Calculated properties

amorphous InGaZnO4 (a-InGaZnO4), Zn atom (bonded to 4 O; 3.47 Å from the defect) at an O vacancy (charge +2; the missing O was bonded to 1 In, 2 Ga and 1 Zn; nearest metals In at 2.3 Å, Zn at 2.3 Å, Ga at 2.4 Å, Ga at 2.7 Å and Ga at 2.9 Å) / LAK on r2SCAN geometries (remark: such values missed their lab check; a learned potential made the glass; includes a lasting rearrangement of the glass) / ⁶⁷Zn NMR quadrupolar coupling parameter C_Q 22.2 MHz
amorphous In-Zn mixed oxide with a molar In-to-Zn ratio of 1:3, Zn atom (bonded to 4 O; 3.87 Å from the defect) at an O vacancy holding two H (charge +2; as one H on metal and a hydroxyl; the missing O was bonded to 3 In and 1 Zn; nearest metals Zn at 2.1 Å, In at 2.1 Å, In at 2.2 Å, In at 2.7 Å and Zn at 2.8 Å) / r2SCAN (remark: such values missed their lab check; a learned potential made the glass) / ⁶⁷Zn NMR quadrupolar coupling parameter C_Q -18.3 MHz / EFG asymmetry parameter η 0.77
In-Ga-Zn oxide (amorphous, 1:3:6 metal atomic ratio), Zn atom (bonded to 4 O at 1.89 to 2.21 Å), melt-quench model no. 3, without defects / HSE06 on r2SCAN geometries (remark: such values missed their lab check; a learned potential made the glass) / ⁶⁷Zn NMR quadrupolar coupling parameter C_Q 33.6 MHz
amorphous In-Ga-Zn oxide (In:Ga:Zn = 1:1:2), Zn atom (bonded to 4 O; to 5 O without the defect; 2.40 Å from the defect) at an O vacancy holding one H (charge +1; as H on metal; the missing O was bonded to 1 In, 1 Ga and 1 Zn; nearest metals Ga at 1.6 Å, In at 2.1 Å, Zn at 2.4 Å, Zn at 3.2 Å and Zn at 3.3 Å) / LAK on r2SCAN geometries (remark: such values missed their lab check; a learned potential made the glass) / ⁶⁷Zn NMR quadrupolar coupling parameter C_Q 32.2 MHz